DFT results

According to r2SCAN ΔSCF on HSE06 geometries, a Hf atom (bonded to 6 O at 1.95 to 2.33 Å; 2.2 Å from the defect's centre; 1.1 Å into the monoclinic HfO2 from the interface) at an O vacancy (charge +1; spin moment 1 μB; 0.8 Å into the monoclinic HfO2 from the interface) in a stack of interface model of monoclinic HfO2(001) on a-SiO2 (remark: atoms' shifts narrowly missed their lab check; one small model of the interface; the mean of any spin-split line; includes a move of the unpaired electrons, which photoemission may not show; the frozen core made Hf's shifts 21% too large in test molecules) has a Hf 4f core-level shift relative to the mean binding energy inside the defect-free monoclinic HfO2 of -0.01 eV. At the r2SCAN ΔSCF level, a defect pair of the N vacancy and substitutional Hf on the Si site in β-Si3N4 (charge -3, on the N site with 3 Si at 1.73 to 1.74 Å, atom: Hf with 3 N at 2.05 to 2.09 Å and 2 Si at 2.57 Å, part of the defect) (remark: such values missed their lab check, which had only other elements; the frozen core may make Hf's shifts 10 to 20% too large) shows a Hf 4f core-level binding energy shift relative to substitutional Hf on the Si site in charge state 0 of -3.69 eV, an initial-state component of the Hf 4f XPS chemical shift, referenced to hafnium substituting for silicon in the 0 charge state of -3.14 eV and a final-state component of the Hf 4f CLS (vs. Hf_Si with q = 0) of -0.55 eV. According to r2SCAN ΔSCF, a Hf atom (bonded to 5 O at 2.04 to 2.14 Å and 1 F at 2.28 Å; bonded to the added F; 2.9 Å into the amorphous HfO2 from the electrode's outer plane) at F on O's site (1.8 Å into the amorphous HfO2 from the electrode's outer plane) in a stack of amorphous HfO2 sandwiched between Ti3AlC(001) electrodes (remark: atoms' shifts narrowly missed their lab check; one small model of the interface; the stack's own moments are left out; without the defect, a final state screened by an electron from the metal, up to 1 eV under the poorly screened one; a final state screened by an electron from the metal, up to 1 eV under the poorly screened one; the frozen core made Hf's shifts 21% too large in test molecules) has a defect-induced shift in the Hf 4f binding energy of the same atom of 0.11 eV. According to HSE06 ΔSCF on HSE06+D3(BJ) geometries, a Hf atom (bonded to 5 O at 1.92 to 2.19 Å; 2.5 Å from the defect's centre; 6.7 Å into the amorphous HfO2 from the interface) at an O vacancy (charge +2; 5.2 Å into the amorphous HfO2 from the interface) in a stack of HfO2 (amorphous) on WS2 (monolayer) (remark: atoms' shifts narrowly missed their lab check; one small model of the interface; includes a wider rearrangement of the stack; the frozen core made Hf's shifts 21% too large in test molecules) has a Hf 4f core-level shift with respect to the mean binding energy in the interior of a-HfO2 without the defect of 0.81 eV. At the HSE06 ΔSCF level, a Hf atom (bonded to 6 O at 2.00 to 2.19 Å; 2.4 Å from the defect's centre; 3.4 Å into the orthorhombic Hf0.5Zr0.5O2 from the interface) at an O vacancy (charge +2; 4.5 Å into the orthorhombic Hf0.5Zr0.5O2 from the interface) in a stack of o-Hf0.5Zr0.5O2(100)/a-SiO2 heterostructure (remark: atoms' shifts narrowly missed their lab check; one small model of the interface; the alloy is an ordered stand-in; the frozen core made Hf's shifts 21% too large in test molecules) shows a Hf 4f core-level binding-energy shift relative to the mean line inside the defect-free orthorhombic Hf0.5Zr0.5O2 of 0.19 eV. At the r2SCAN ΔSCF on HSE06 geometries level, a Hf atom (bonded to 5 O at 1.93 to 2.13 Å; 2.1 Å from the defect's centre; 1.5 Å into the amorphous HfO2 from the interface) at an O vacancy (charge 0; 0.5 Å into the amorphous In3GaZn2O8 from the interface) in a stack of amorphous HfO2 on amorphous In3GaZn2O8 (remark: atoms' shifts narrowly missed their lab check; one small model of the interface; the frozen core made Hf's shifts 21% too large in test molecules) shows a Hf 4f core-level shift with respect to the mean binding energy in the interior of a-HfO2 without the defect of -0.22 eV. According to r2SCAN ΔSCF on HSE06 geometries, a Hf atom (bonded to 5 O at 1.98 to 2.05 Å; 2.9 Å from the defect's centre; 1.2 Å into the amorphous HfO2 from the interface) at an O vacancy with added 2 H (charge +4; 1.0 Å into the amorphous InGaZn4O7 from the interface) in a stack of amorphous InGaZn4O7 capped with amorphous HfO2 (remark: atoms' shifts narrowly missed their lab check; one small model of the interface; includes a wider rearrangement of the stack; the passivant doesn't stay bonded at the defect; the frozen core made Hf's shifts 21% too large in test molecules) has a defect-induced shift in the Hf 4f binding energy of the same atom of 0.15 eV. According to PBEsol ΔSCF on r2SCAN geometries, a defect pair of H at an interstitial site and substitutional Hf on the Zr site in m-ZrO2 (charge -1, atom: Hf with 7 O at 2.05 to 2.24 Å, part of the defect) (remark: such values missed their lab check, which had only other elements; the frozen core may make Hf's shifts 10 to 20% too large) has a Hf 4f core-level binding energy shift relative to substitutional Hf on the Zr site in charge state 0 of -0.40 eV. At the LAK ΔSCF on r2SCAN geometries level, a Hf atom (bonded to 7 O at 2.08 to 2.22 Å; 1.9 Å from the defect's centre; 5.1 Å into the monoclinic HfO2(010) from the electrode's outer plane) at an O vacancy (4.1 Å into the monoclinic HfO2(010) from the electrode's outer plane) in a stack of monoclinic HfO2(010) sandwiched between Pt(111) electrodes (remark: atoms' shifts narrowly missed their lab check; one small model of the interface; atoms move off their sites; the defect has rebonded away from its first site; the shift's zero is unsure by a few tenths of an eV; the frozen core made Hf's shifts 21% too large in test molecules) shows a Hf 4f binding energy shift referenced to the average in defect-free monoclinic HfO2(010) at 3–5.5 Å from the metal of 0.36 eV. At the PBEsol ΔSCF on HSE06+D3(BJ) geometries level, a Hf atom (bonded to 6 O at 1.99 to 2.21 Å and 1 Cl at 2.64 Å; bonded to the added Cl; 2.3 Å into the amorphous HfO2 from the interface) at an O dangling bond (backed by two Hf) with Cl in place of the O (charge 0; 0.9 Å into the amorphous HfO2 from the interface) in a stack of HfO2 (amorphous) on WSe2 (monolayer) (remark: atoms' shifts narrowly missed their lab check; one small model of the interface; the frozen core made Hf's shifts 21% too large in test molecules) shows a defect-induced shift in the Hf 4f binding energy of the same atom of -0.15 eV, a Hf 4f core-level shift in the initial-state approximation, with respect to the same atom in the absence of the defect of -0.09 eV and a final-state contribution to the Hf 4f core-level shift relative to the same atom without the defect of -0.06 eV.